IrPd₇ [Fm3̄m] | mBEEF | density of states within about 0.2 eV of the Fermi level: 1.558 states/eV per atom
NbWCN [P3m1] | DFT (r2SCAN) | density of states within about 0.2 eV of the Fermi level: 0.432 states/eV per atom
Ag2CuAl2 [I4mm] | r2SCAN+rVV10 | density of states within about 0.2 eV of the Fermi level: 0.285 states/eV per atom
In₂B₂N₃As [P3m1] | DFT (LDA) | density of states within about 0.2 eV of the Fermi level: 0.200 states/eV per atom